Calculated properties

According to PBEsol, with the gap widened to HSE06's, ordered Mg$_{0.5}$Hg$_{0.5}$Te (I$\bar{4}$2d) (carriers: holes) has an electronic permittivity with the gap widened to HSE06's of 7.4 and a static permittivity with the gap widened to HSE06's of 12.7.
According to PBEsol, with the gap widened to HSE06's, SrZn$_2$As$_2$ (P$\bar{3}$m1) has an electronic permittivity with the gap widened to HSE06's of 11.9 and a static permittivity with the gap widened to HSE06's of 21.0.
At the PBEsol, with the gap widened to HSE06's level, NaInCl$_4$ (sodium tetrachloroindate) (C2/m) shows an electronic permittivity with the gap widened to HSE06's of 2.8 and a static permittivity with the gap widened to HSE06's of 6.1.
At the PBEsol, with the gap widened to HSE06's level, HoAlO$_3$ (holmium aluminate) (Pnma) (remark: 4f levels left out) shows an electronic permittivity with the gap widened to HSE06's of 3.7 and a static permittivity with the gap widened to HSE06's of 18.4.
At the PBEsol, with the gap widened to HSE06's level, K$_3$DySb$_2$O$_6$ (P$\bar{3}$m1) (remark: 4f levels left out) shows an electronic permittivity with the gap widened to HSE06's of 3.4 and a static permittivity with the gap widened to HSE06's of 11.2.
According to PBEsol, with the gap widened to HSE06's, LiNbO3-type ZnSnO3 (R3c) has an electronic permittivity with the gap widened to HSE06's of 4.2 and a static permittivity with the gap widened to HSE06's of 16.8.
According to PBEsol, with the gap widened to HSE06's, AlAs (aluminum arsenide) has an electronic permittivity with the gap widened to HSE06's of 8.4 and a static permittivity with the gap widened to HSE06's of 10.3.
According to PBEsol, with the gap widened to HSE06's, Mg2VN3 (Cmc21) has an electronic permittivity with the gap widened to HSE06's of 5.4 and a static permittivity with the gap widened to HSE06's of 11.7.
According to PBEsol, with the gap widened to HSE06's, Ga2Te3 (Cc) has an electronic permittivity with the gap widened to HSE06's of 9.9 and a static permittivity with the gap widened to HSE06's of 13.8.
According to PBEsol, with the gap widened to HSE06's, Al4CON2 (I-42m) has an electronic permittivity with the gap widened to HSE06's of 4.5 and a static permittivity with the gap widened to HSE06's of 9.1.
According to PBEsol, with the gap widened to HSE06's, ilmenite-type sodium niobate has an electronic permittivity with the gap widened to HSE06's of 3.6 and a static permittivity with the gap widened to HSE06's of 14.8.
According to PBEsol, with the gap widened to HSE06's, YAgTe2 (P-421m) has an electronic permittivity with the gap widened to HSE06's of 9.7 and a static permittivity with the gap widened to HSE06's of 20.0.
At the PBEsol, with the gap widened to HSE06's level, SrCu$_2$O$_2$ (I4$_1$/amd) (carriers: both) shows an electronic permittivity with the gap widened to HSE06's of 5.1 and a static permittivity with the gap widened to HSE06's of 14.4.
At the PBEsol, with the gap widened to HSE06's level, ordered Sn$_{0.5}$Ge$_{0.5}$O$_2$ (Cmmm) shows an electronic permittivity with the gap widened to HSE06's of 4.1 and a static permittivity with the gap widened to HSE06's of 13.6.
At the PBEsol, with the gap widened to HSE06's level, Zn$_3$BeTe$_4$ (I$\bar{4}$2m) (carriers: both) shows an electronic permittivity with the gap widened to HSE06's of 7.2 and a static permittivity with the gap widened to HSE06's of 9.6.
At the PBEsol, with the gap widened to HSE06's level, 4H-zinc sulphide shows an electronic permittivity with the gap widened to HSE06's of 5.2 and a static permittivity with the gap widened to HSE06's of 8.4.